DFT results

formula & symmetry & system & functional & energy cost of the most favourable interchange of one silver atom and one mercury atom [eV] \\
\hline
Ag2HgGeS4 & I-42m & elements: Ag and Hg & HSE & 0.20 \\